Calculated properties

With r2SCAN, we obtain for Al1 Ru1 Ti2 (P3m1) a ρ0λ within the basal plane of 9.362 10⁻¹⁶ Ω m² and a c-axis resistivity scaling figure of merit (ρ0λ) of 24.60 10⁻¹⁶ Ω m².